At the HSE06 hybrid DFT level, Pb5Sr3O8 (Cm) shows a calculated energy gap of 2.35 eV. At the rMS-RPBEl level, the neutral point defect H_i in AgYbO2 (R-3m) (28-atom cell, from the pure elements) (remark: doubtful: it includes the strain energy of another functional's geometry) shows an E_form of 2.09 eV. At the r2SCAN meta-GGA level, Na5HCl4 (C2/m) shows a cell volume per atom of 20.6 A^3/atom. At the r2SCAN meta-GGA level, the point defect Te_Cl in BaH2O7Cl2 (C2/c) (1 in 4) shows a total spin magnetic moment of the cell of 1 μB and a maximum local spin moment of 0.211 μB.